1. SrMg₃ (space group No. 166): DFT-r2SCAN Im ε_inter at ħω = 3 eV 4.8, Im ε_inter at ħω = 5 eV 1.5
2. MgPd2Al2 (space group P4/mbm): DFT-r2SCAN Im ε_inter at ħω = 3 eV 11, Im ε_inter at ħω = 5 eV 5.7
3. AgBi₄Te₇ (space group No. 164): r²SCAN+rVV10 Im ε_inter at ħω = 3 eV 24, Im ε_inter at ħω = 5 eV 2.5
4. Rh₈GeSb₂ (space group No. 71): DFT-r2SCAN Im ε_inter at ħω = 3 eV 16, Im ε_inter at ħω = 5 eV 7.0
5. Rh₅Sn (space group No. 65): DFT-r2SCAN Im ε_inter at ħω = 0.5 eV 118, Im ε_inter at ħω = 0.75 eV 99, Im ε_inter at ħω = 1 eV 73, Im ε_inter at ħω = 1.25 eV 65, Im ε_inter at ħω = 1.5 eV 46, Im ε_inter at ħω = 2 eV 27
6. Zr₄Bi₂AsP (space group No. 164): DFT-r2SCAN Im ε_inter at ħω = 0.5 eV 57, Im ε_inter at ħω = 0.75 eV 42, Im ε_inter at ħω = 1 eV 33, Im ε_inter at ħω = 1.25 eV 26, Im ε_inter at ħω = 1.5 eV 21, Im ε_inter at ħω = 2 eV 17
7. Co₇Rh (space group No. 187): DFT-r2SCAN Im ε_inter at ħω = 3 eV 16, Im ε_inter at ħω = 5 eV 5.3
8. CaPd (space group No. 62): DFT-r2SCAN Im ε_inter at ħω = 0.5 eV 53, Im ε_inter at ħω = 0.75 eV 53, Im ε_inter at ħω = 1 eV 38, Im ε_inter at ħω = 1.25 eV 28, Im ε_inter at ħω = 1.5 eV 20, Im ε_inter at ħω = 2 eV 11
9. Ag₂GaSn (space group No. 11): DFT-r2SCAN Im ε_inter at ħω = 3 eV 9.6, Im ε_inter at ħω = 5 eV 3.6
10. Ag₅Se₂F (space group No. 8): DFT-r2SCAN Im ε_inter at ħω = 3 eV 8.4, Im ε_inter at ħω = 5 eV 6.2
11. Ba₂MgPd₂Al (space group No. 72): r²SCAN+rVV10 Im ε_inter at ħω = 3 eV 6.1, Im ε_inter at ħω = 5 eV 3.0
12. Y₃Zn₉Sn₂ (space group No. 71): DFT-r2SCAN Im ε_inter at ħω = 0.5 eV 62, Im ε_inter at ħω = 0.75 eV 47, Im ε_inter at ħω = 1 eV 48, Im ε_inter at ħω = 1.25 eV 35, Im ε_inter at ħω = 1.5 eV 28, Im ε_inter at ħω = 2 eV 20